In1 Li1 Pd2 (Fm3̄m, cubic) / DFT-r2SCAN / net magnetization 0.00 μB/atom